First-principles data

[r²SCAN+U] CoO2 in Ia-3: density = 3.25 g/cm³
[DFT-r2SCAN] Ba2TiSiP4 in C2: density = 3.74 g/cm³, energy above competing phases = 62 meV/atom, cohesive energy = 4.41 eV/atom
[r²SCAN+U] Ni2Al2O5 in P-1: density = 4.93 g/cm³
[r²SCAN+U+rVV10] WSeF2 in C2/c: density = 7.11 g/cm³, energy above competing phases = 68 meV/atom